{"compound": "KPdF5", "space_group": "C2/c", "method": "r2SCAN meta-GGA", "effective mass of electrons [m_0]": 2.60}
{"compound": "rhombohedral Ca3(AsO4)2", "space_group": "No. 166", "method": "r2SCAN meta-GGA", "effective mass of electrons [m_0]": 0.46}
{"compound": "orthorhombic Rb3IO5", "space_group": "No. 63", "method": "r2SCAN meta-GGA", "effective mass of electrons [m_0]": 0.63}
{"compound": "rhombohedral Nd6TcO12", "space_group": "No. 148", "method": "r2SCAN meta-GGA", "effective mass of electrons [m_0]": 7.60}
{"compound": "orthorhombic Rb2PdBrCl3", "space_group": "No. 38", "method": "r2SCAN+rVV10", "effective mass of electrons [m_0]": 1.10}
{"compound": "triclinic C9H9N3O2", "space_group": "No. 2", "method": "r2SCAN+rVV10", "effective mass of electrons [m_0]": 3.20}
{"compound": "orthorhombic Rb2PbBr3Cl", "space_group": "No. 71", "method": "r2SCAN+rVV10", "effective mass of electrons [m_0]": 0.26}
{"compound": "La2NiO3F2", "space_group": "Cccm", "method": "r2SCAN+U", "effective mass of electrons [m_0]": 4.90}